Calculated properties

initially bare Al(111), then modified (added F: 10.9 per nm²), recoil ejection of AlF from the surface, kick along the outward normal to the group AlF as a whole with ligands that it shared with its neighbours, which has 6 Al-Al and 1 F-Al bonds to the surface and whose Al lies 4.28 Å below the highest atom, 0.83 nm² cell at 0 K, one trajectory after a recoil of 4.375 eV by r2SCAN molecular dynamics => rise of the AlF (at 13.76 fs) 0.57 Å, rise of the AlF (at 28.19 fs) 1.07 Å, rise of the AlF (at 44.61 fs) 1.53 Å, rise of the AlF (at 70.34 fs) 2.02 Å, rise of the AlF (at 119.37 fs) 2.51 Å, rise of the AlF (at 168.41 fs) 3.01 Å